Relaxed structures from a DFT study of the reaction O-H* + O-Al(acac)2* → (O)2Al(acac)* + Hacac (later ligand exchange; following O-H* + Al(acac)3 → O-Al(acac)2* + Hacac; the grafted Al is bonded to one O of the surface) on amorphous SiO2 with 4.1 OH per nm²

They can include metastable forms, forms that only their symmetry keeps from distorting, and reference structures, such as a clean host or a free molecule. Many lattices were held, and may come from another functional. Learned potentials proposed many of the starting structures, and made any amorphous part.

A slab (1 Al, 5 C, 17 H, 62 O and 29 Si atoms), relaxed in r2SCAN+rVV10 with the first 34 atoms held:
114
Lattice="12.0481 0 0 -0.1842 12.0409 0 0 0 27.5" pbc="T T F"
H 6.495 8.504 6
H 1.397 2.37 6.221
H 5.891 4.253 6.189
H 11.44 11.547 6.236
O 0.269 11.59 6.618
O 0.771 2.226 6.933
O 8.161 3.645 7.092
H 10.634 4.226 7.212
Si 6.606 3.958 7.436
Si 6.571 8.685 7.449
Si 0.771 0.764 7.654
O 7.192 10.182 7.744
H 2.94 4.14 7.884
Si 9.444 3.98 8.027
O 5.941 2.668 8.148
O 7.549 7.546 8.092
O 5.076 8.57 8.086
O 2.237 0.405 8.21
O 6.488 5.182 8.481
O 9.145 0.083 8.704
O 11.695 0.874 8.784
O 9.067 5.368 8.81
O 3.884 10.753 8.875
O 9.703 2.679 8.951
Si 7.654 6.183 8.968
Si 7.948 10.878 9
Si 3.326 0.06 9.346
Si 10.2 1.178 9.301
Si 4.285 9.267 9.312
O 8.806 9.659 9.647
O 2.968 8.441 9.835
O 6.863 11.426 10.101
O 5.329 9.28 10.562
O 2.308 11.819 10.685
Si 3.02 4.284 9.312
O 3.029 5.881 9.42
O 4.467 1.163 9.654
Si 5.354 2.514 9.662
O 4.382 3.749 9.993
O 1.808 3.536 10.084
O 7.324 6.414 10.537
Si 2.84 7.006 10.53
O 6.502 2.605 10.806
O 10.333 1.111 10.901
O 1.356 6.768 11.149
Si 9.153 9.503 11.255
O 11.715 3.316 11.453
Si 1.286 3.292 11.6
O 4.108 7.008 11.558
O 8.985 3.221 11.688
O 8.986 7.973 11.721
O 10.57 10.095 11.719
Si 7.057 11.504 11.71
Si 10.413 2.439 11.833
Si 4.944 8.378 11.899
Si 7.584 2.443 11.997
Si 7.654 7.075 11.969
Si 1.984 0.254 12.142
O 7.936 0.867 12.065
O 8.078 10.34 12.121
O 1.905 1.894 12.185
O 0.327 11.743 12.419
O 1.737 4.58 12.515
O 6.38 7.954 12.497
Si 1.143 6.104 12.616
O 5.791 11.348 12.709
O 3.953 9.231 12.842
Si 11.349 10.667 13.026
O 7.964 6.036 13.163
O 11.696 6.023 13.228
O 10.647 1.994 13.341
O 2.735 11.588 13.277
O 7.094 2.807 13.499
O 1.893 7.213 13.549
O 0.01 9.343 13.652
H 3.673 3.862 13.921
Si 3.321 10.218 13.957
O 10.473 11.504 14.149
H 3.816 2.146 14.27
Si 1.081 8.362 14.399
Si 5.889 11.29 14.36
Si 10.306 1.029 14.588
C 3.791 3.139 14.732
Si 8.294 6.382 14.73
H 7.995 10.61 14.701
Si 11.269 6.252 14.805
O 9.813 6.945 14.817
O 6.17 0.751 14.907
O 8.711 1.101 14.879
Si 7.293 1.912 14.871
O 2.24 9.403 14.866
O 7.092 10.313 14.866
O 4.525 10.657 14.932
O 1.456 3.144 15.084
H 7.11 8.297 15.097
H 4.726 3.305 15.263
O 0.232 7.409 15.426
O 7.227 7.38 15.389
C 2.62 3.217 15.641
O 11.231 4.814 15.55
O 8.305 5.009 15.619
O 11.118 1.723 15.786
H 9.217 4.75 15.834
Al 11.939 3.248 15.934
H 7.38 3.729 16.096
O 7.027 2.816 16.166
C 2.796 3.349 17.022
H 3.81 3.391 17.397
O 0.499 3.37 17.608
C 1.747 3.409 17.939
C 2.01 3.523 19.4
H 3.075 3.565 19.625
H 1.515 4.42 19.784
H 1.557 2.669 19.911

A slab (1 Al, 5 C, 17 H, 62 O and 29 Si atoms), relaxed in r2SCAN+rVV10 with the first 34 atoms held:
114
Lattice="12.0481 0 0 -0.1842 12.0409 0 0 0 27.5" pbc="T T F"
H 6.495 8.504 6
H 1.397 2.37 6.221
H 5.891 4.253 6.189
H 11.44 11.547 6.236
O 0.269 11.59 6.618
O 0.771 2.226 6.933
O 8.161 3.645 7.092
H 10.634 4.226 7.212
Si 6.606 3.958 7.436
Si 6.571 8.685 7.449
Si 0.771 0.764 7.654
O 7.192 10.182 7.744
H 2.94 4.14 7.884
Si 9.444 3.98 8.027
O 5.941 2.668 8.148
O 7.549 7.546 8.092
O 5.076 8.57 8.086
O 2.237 0.405 8.21
O 6.488 5.182 8.481
O 9.145 0.083 8.704
O 11.695 0.874 8.784
O 9.067 5.368 8.81
O 3.884 10.753 8.875
O 9.703 2.679 8.951
Si 7.654 6.183 8.968
Si 7.948 10.878 9
Si 3.326 0.06 9.346
Si 10.2 1.178 9.301
Si 4.285 9.267 9.312
O 8.806 9.659 9.647
O 2.968 8.441 9.835
O 6.863 11.426 10.101
O 5.329 9.28 10.562
O 2.308 11.819 10.685
Si 3.019 4.283 9.312
O 3.023 5.88 9.422
O 4.466 1.164 9.654
Si 5.354 2.515 9.662
O 4.382 3.751 9.992
O 1.808 3.531 10.083
O 7.324 6.414 10.537
Si 2.838 7.007 10.53
O 6.5 2.606 10.806
O 10.331 1.11 10.901
O 1.354 6.773 11.15
Si 9.153 9.503 11.255
O 11.714 3.315 11.451
Si 1.285 3.291 11.599
O 4.107 7.008 11.558
O 8.984 3.221 11.686
O 8.986 7.973 11.721
O 10.57 10.094 11.72
Si 7.057 11.504 11.71
Si 10.412 2.439 11.832
Si 4.944 8.377 11.899
Si 7.584 2.444 11.998
Si 7.654 7.075 11.969
Si 1.984 0.254 12.142
O 7.934 0.867 12.066
O 8.078 10.34 12.121
O 1.905 1.894 12.186
O 0.326 11.742 12.418
O 1.735 4.581 12.511
O 6.379 7.953 12.497
Si 1.142 6.105 12.616
O 5.791 11.347 12.708
O 3.953 9.23 12.842
Si 11.349 10.667 13.027
O 7.965 6.036 13.164
O 11.695 6.024 13.229
O 10.645 1.994 13.34
O 2.734 11.587 13.277
O 7.095 2.808 13.499
O 1.892 7.212 13.551
O 0.011 9.343 13.653
H 3.676 3.955 13.943
Si 3.321 10.218 13.957
O 10.473 11.505 14.149
H 3.827 2.23 14.232
Si 1.082 8.362 14.4
Si 5.889 11.29 14.36
Si 10.307 1.03 14.588
C 3.799 3.206 14.73
Si 8.295 6.381 14.731
H 7.995 10.609 14.699
Si 11.27 6.252 14.807
O 9.813 6.945 14.819
O 6.169 0.752 14.905
O 8.713 1.104 14.882
Si 7.293 1.913 14.871
O 2.241 9.402 14.867
O 7.091 10.314 14.866
O 4.525 10.656 14.932
O 1.464 3.152 15.085
H 7.112 8.297 15.101
H 4.734 3.361 15.264
O 0.233 7.409 15.428
O 7.228 7.379 15.391
C 2.627 3.251 15.64
O 11.234 4.814 15.552
O 8.306 5.007 15.617
O 11.124 1.725 15.783
H 9.218 4.749 15.834
Al 11.945 3.249 15.933
H 7.38 3.728 16.096
O 7.025 2.816 16.167
C 2.801 3.388 17.022
H 3.814 3.449 17.397
O 0.503 3.367 17.608
C 1.75 3.427 17.939
C 2.013 3.541 19.4
H 3.077 3.591 19.625
H 1.508 4.43 19.786
H 1.568 2.68 19.907

A slab (1 Al, 5 C, 17 H, 62 O and 29 Si atoms), relaxed in r2SCAN+rVV10 with the first 34 atoms held:
114
Lattice="12.0481 0 0 -0.1842 12.0409 0 0 0 27.5" pbc="T T F"
H 6.495 8.504 6
H 1.397 2.37 6.221
H 5.891 4.253 6.189
H 11.44 11.547 6.236
O 0.269 11.59 6.618
O 0.771 2.226 6.933
O 8.161 3.645 7.092
H 10.634 4.226 7.212
Si 6.606 3.958 7.436
Si 6.571 8.685 7.449
Si 0.771 0.764 7.654
O 7.192 10.182 7.744
H 2.94 4.14 7.884
Si 9.444 3.98 8.027
O 5.941 2.668 8.148
O 7.549 7.546 8.092
O 5.076 8.57 8.086
O 2.237 0.405 8.21
O 6.488 5.182 8.481
O 9.145 0.083 8.704
O 11.695 0.874 8.784
O 9.067 5.368 8.81
O 3.884 10.753 8.875
O 9.703 2.679 8.951
Si 7.654 6.183 8.968
Si 7.948 10.878 9
Si 3.326 0.06 9.346
Si 10.2 1.178 9.301
Si 4.285 9.267 9.312
O 8.806 9.659 9.647
O 2.968 8.441 9.835
O 6.863 11.426 10.101
O 5.329 9.28 10.562
O 2.308 11.819 10.685
Si 3.012 4.299 9.33
O 3.007 5.895 9.461
O 4.471 1.164 9.66
Si 5.36 2.517 9.665
O 4.382 3.75 9.99
O 1.805 3.595 10.153
O 7.325 6.418 10.538
Si 2.848 7.022 10.578
O 6.532 2.619 10.794
O 10.35 1.098 10.903
Si 9.198 9.474 11.216
O 1.408 6.791 11.29
O 10.678 10.015 11.499
O 11.734 3.283 11.554
O 4.136 7.028 11.579
Si 1.304 3.321 11.674
O 9.005 7.961 11.717
Si 7.109 11.493 11.702
O 9.041 3.19 11.755
Si 10.452 2.374 11.907
Si 4.966 8.398 11.912
O 7.966 0.864 12.046
Si 7.612 2.439 11.989
Si 7.664 7.075 11.97
Si 2.014 0.293 12.141
O 8.176 10.36 12.108
O 1.962 1.926 12.218
O 0.331 11.813 12.376
O 6.412 7.99 12.496
O 1.705 4.58 12.647
O 5.863 11.323 12.718
Si 1.184 6.128 12.764
Si 11.429 10.595 12.808
O 3.978 9.26 12.851
O 7.953 6.029 13.164
O 0.249 9.343 13.341
O 2.775 11.632 13.262
O 10.695 1.847 13.404
O 11.728 6.145 13.377
O 7.116 2.779 13.493
O 1.973 7.194 13.722
O 10.361 11.24 13.878
Si 3.376 10.285 13.952
Si 1.175 8.478 14.362
H 8 10.352 14.399
Si 5.958 11.274 14.367
Si 10.296 0.707 14.476
Si 8.281 6.411 14.725
O 9.718 7.2 14.729
Si 7.355 1.876 14.842
O 6.227 0.729 14.938
O 8.748 1.01 14.851
Si 11.224 6.614 14.876
O 2.289 9.519 14.884
O 7.15 10.273 14.852
O 4.581 10.681 14.939
H 7.038 8.256 15.149
O 7.141 7.326 15.401
O 0.148 7.817 15.423
O 8.466 5.073 15.62
O 11.231 0.82 15.791
O 11.245 5.389 15.912
H 7.44 3.754 15.955
O 7.203 2.818 16.134
H 11.099 1.641 16.286
Al 9.834 4.783 16.653
O 9.983 3.084 17.199
H 8.708 0.769 17.511
C 9.361 2.627 18.247
O 9.461 5.505 18.247
H 10.277 0.709 18.283
C 9.279 1.151 18.364
C 8.815 3.456 19.226
C 8.91 4.85 19.208
H 8.805 0.84 19.292
H 7.567 6.311 19.917
H 8.317 2.987 20.064
C 8.367 5.68 20.318
H 9.148 6.354 20.677
H 7.981 5.08 21.139

A slab (1 Al, 5 C, 17 H, 62 O and 29 Si atoms), relaxed in r2SCAN+rVV10 with the first 34 atoms held:
114
Lattice="12.0481 0 0 -0.1842 12.0409 0 0 0 27.5" pbc="T T F"
H 6.495 8.504 6
H 1.397 2.37 6.221
H 5.891 4.253 6.189
H 11.44 11.547 6.236
O 0.269 11.59 6.618
O 0.771 2.226 6.933
O 8.161 3.645 7.092
H 10.634 4.226 7.212
Si 6.606 3.958 7.436
Si 6.571 8.685 7.449
Si 0.771 0.764 7.654
O 7.192 10.182 7.744
H 2.94 4.14 7.884
Si 9.444 3.98 8.027
O 5.941 2.668 8.148
O 7.549 7.546 8.092
O 5.076 8.57 8.086
O 2.237 0.405 8.21
O 6.488 5.182 8.481
O 9.145 0.083 8.704
O 11.695 0.874 8.784
O 9.067 5.368 8.81
O 3.884 10.753 8.875
O 9.703 2.679 8.951
Si 7.654 6.183 8.968
Si 7.948 10.878 9
Si 3.326 0.06 9.346
Si 10.2 1.178 9.301
Si 4.285 9.267 9.312
O 8.806 9.659 9.647
O 2.968 8.441 9.835
O 6.863 11.426 10.101
O 5.329 9.28 10.562
O 2.308 11.819 10.685
Si 3.019 4.283 9.312
O 3.02 5.88 9.425
O 4.466 1.164 9.655
Si 5.354 2.515 9.662
O 4.383 3.751 9.992
O 1.809 3.528 10.083
O 7.325 6.414 10.538
Si 2.837 7.007 10.532
O 6.501 2.605 10.807
O 10.332 1.11 10.9
O 1.354 6.776 11.156
Si 9.154 9.502 11.254
O 11.716 3.315 11.452
Si 1.286 3.291 11.599
O 4.107 7.008 11.558
O 8.985 3.221 11.686
O 8.986 7.973 11.72
O 10.572 10.092 11.718
Si 7.058 11.504 11.71
Si 10.413 2.439 11.831
Si 4.944 8.378 11.899
Si 7.585 2.444 11.997
Si 7.654 7.075 11.97
Si 1.985 0.254 12.143
O 7.936 0.867 12.065
O 8.08 10.34 12.12
O 1.904 1.893 12.189
O 0.327 11.741 12.418
O 1.739 4.581 12.51
O 6.379 7.954 12.497
Si 1.145 6.104 12.621
O 5.793 11.346 12.709
O 3.954 9.23 12.843
Si 11.35 10.665 13.026
O 7.965 6.039 13.166
O 11.699 6.019 13.237
O 10.646 1.993 13.339
O 2.735 11.588 13.278
O 7.097 2.808 13.499
O 1.895 7.21 13.557
O 0.013 9.342 13.653
H 3.672 3.883 13.941
Si 3.322 10.219 13.958
O 10.473 11.503 14.146
H 3.819 2.157 14.236
Si 1.083 8.362 14.403
Si 5.891 11.29 14.36
Si 10.308 1.028 14.586
C 3.791 3.135 14.729
Si 8.295 6.387 14.732
H 7.998 10.613 14.705
Si 11.27 6.253 14.813
O 9.815 6.947 14.82
O 6.173 0.752 14.905
O 8.715 1.101 14.881
Si 7.296 1.912 14.87
O 2.242 9.404 14.868
O 7.094 10.314 14.866
O 4.526 10.658 14.932
O 1.456 3.168 15.082
H 7.117 8.306 15.098
H 4.727 3.285 15.265
O 0.233 7.411 15.432
O 7.229 7.389 15.389
C 2.621 3.183 15.64
O 11.229 4.817 15.563
O 8.302 5.015 15.623
O 11.126 1.722 15.781
H 9.213 4.753 15.837
Al 11.941 3.251 15.935
H 7.379 3.731 16.092
O 7.03 2.817 16.165
C 2.798 3.235 17.027
H 3.811 3.22 17.406
O 0.501 3.344 17.61
C 1.749 3.306 17.944
C 2.013 3.348 19.408
H 3.076 3.322 19.637
H 1.563 4.252 19.829
H 1.513 2.498 19.881
